## Ga₁₁PdCa (P1̄), neutral missing Ga atom (VGa) (10-fold site), supercell size: 26 atoms, reference: pure elements
MACE-MPA-0 (machine-learned potential) results
formation energy: 0.0 eV

## VCr₃InTe₈ (R3m), neutral Cr-on-Te antisite (Cr(Te)) (next to 2 Cr and 1 V), calculated in a cell of 26 atoms
HISS results
total spin magnetic moment of the cell: 28 μB
largest local magnetic moment (spin contribution): 3.966 μB

## Ni₄Pd₃Pt (I4/mmm)
DFT (PBEsol) results
elastic constant C13: 188.1 GPa
elastic constant C33: 275.9 GPa
elastic constant C44: 128.2 GPa
largest local magnetic moment (spin contribution): 0.771 μB
ν_VRH: 0.322
polycrystalline longitudinal elastic wave velocity vl: 5.257 km s⁻¹

## Sc4Ru3Ga (R-3m), (10-10) surface, 6.5 Å film
r2SCAN meta-GGA results
DOS near EF (about ±0.2 eV): 0.621 states/eV per atom